{"compound": "Al2NbTi3", "space_group": "P4/mmm", "method": "PET-OMat-S (machine-learned potential)", "stiffness matrix element C11 [GPa]": 122.0, "stiffness matrix element C12 [GPa]": 126.3, "stiffness matrix element C13 [GPa]": 95.77, "stiffness matrix element C33 [GPa]": 149.1, "stiffness matrix element C44 [GPa]": 74.62}
{"compound": "HfO8Sb2Sr", "space_group": "P-3m1", "method": "MACE-MPA-0 (machine-learned potential)", "remark": "without LO-TO splitting", "top zone-centre optical mode [cm-1]": 887}